First-principles data

We ran r²SCAN on Sc2Rh2Au (space group No. 127) (remark: metallic, and in good metals electrons carry most of the heat) and found that its Pugh's ratio B/G is 4.74, its longitudinal sound velocity is 4.29 km/s, its sound velocity vT (shear mode) is 1.74 km/s, its Debye-averaged speed of sound is 1.97 km/s, its TD is 227 K and its κL,min is 0.64 W/(m·K).
We ran r²SCAN on Mg2Pt3Si (space group No. 166) (remark: metallic, and in good metals electrons carry most of the heat) and found that its Pugh's ratio B/G is 2.27, its longitudinal sound velocity is 4.81 km/s, its sound velocity vT (shear mode) is 2.53 km/s, its Debye-averaged speed of sound is 2.83 km/s, its TD is 335 K and its κL,min is 0.86 W/(m·K).
When Mn2Co4GaSi (space group R-3m) is calculated with r²SCAN (remark: metallic, and in good metals electrons carry most of the heat), the Pugh's ratio B/G is 1.84, the longitudinal sound velocity is 6.74 km/s, the sound velocity vT (shear mode) is 3.79 km/s, the Debye-averaged speed of sound is 4.21 km/s, the TD is 562 K and the κL,min is 1.6 W/(m·K).
When Cs2Pt3US6 (space group No. 69) is calculated with r2SCAN+rVV10, the Pugh's ratio B/G is 2.10, the longitudinal sound velocity is 2.88 km/s, the sound velocity vT (shear mode) is 1.55 km/s, the Debye-averaged speed of sound is 1.73 km/s, the TD is 174 K and the κL,min is 0.38 W/(m·K).
When Nb2Si (space group No. 189) is calculated with r²SCAN (remark: metallic, and in good metals electrons carry most of the heat), the Pugh's ratio B/G is 2.81, the longitudinal sound velocity is 6.31 km/s, the sound velocity vT (shear mode) is 3.10 km/s, the Debye-averaged speed of sound is 3.48 km/s, the TD is 407 K and the κL,min is 1.1 W/(m·K).
We ran r²SCAN on BaPt5Ge2 (space group Immm) (remark: metallic, and in good metals electrons carry most of the heat) and found that its Pugh's ratio B/G is 2.55, its longitudinal sound velocity is 3.93 km/s, its sound velocity vT (shear mode) is 2.00 km/s, its Debye-averaged speed of sound is 2.24 km/s, its TD is 252 K and its κL,min is 0.63 W/(m·K).
When cryolite-type Na3MnF6 is calculated with r2SCAN+U, the Pugh's ratio B/G is 2.23, the longitudinal sound velocity is 5.11 km/s, the sound velocity vT (shear mode) is 2.71 km/s, the Debye-averaged speed of sound is 3.03 km/s, the TD is 390 K and the κL,min is 1.1 W/(m·K).
We ran r2SCAN+U on tetragonal spinel MgMn2O4 and found that its Pugh's ratio B/G is 2.36, its longitudinal sound velocity is 7.26 km/s, its sound velocity vT (shear mode) is 3.78 km/s, its Debye-averaged speed of sound is 4.23 km/s, its TD is 567 K and its κL,min is 1.7 W/(m·K).
When MoRu5 (space group No. 8) is calculated with r²SCAN (remark: metallic, and in good metals electrons carry most of the heat), the Pugh's ratio B/G is 1.76, the longitudinal sound velocity is 6.89 km/s, the sound velocity vT (shear mode) is 3.92 km/s, the Debye-averaged speed of sound is 4.36 km/s, the TD is 540 K and the κL,min is 1.4 W/(m·K).
When Na3As (space group No. 225) is calculated with r²SCAN, the Pugh's ratio B/G is 1.77, the longitudinal sound velocity is 4.22 km/s, the sound velocity vT (shear mode) is 2.40 km/s, the Debye-averaged speed of sound is 2.66 km/s, the TD is 283 K and the κL,min is 0.64 W/(m·K).
We ran r²SCAN on Sc3Pd2Cu (space group P-3m1) (remark: metallic, and in good metals electrons carry most of the heat) and found that its Pugh's ratio B/G is 2.90, its longitudinal sound velocity is 5.04 km/s, its sound velocity vT (shear mode) is 2.45 km/s, its Debye-averaged speed of sound is 2.75 km/s, its TD is 315 K and its κL,min is 0.82 W/(m·K).
When ZrRuIn5 (space group No. 123) is calculated with r²SCAN (remark: metallic, and in good metals electrons carry most of the heat), the Pugh's ratio B/G is 2.30, the longitudinal sound velocity is 4.26 km/s, the sound velocity vT (shear mode) is 2.23 km/s, the Debye-averaged speed of sound is 2.50 km/s, the TD is 267 K and the κL,min is 0.63 W/(m·K).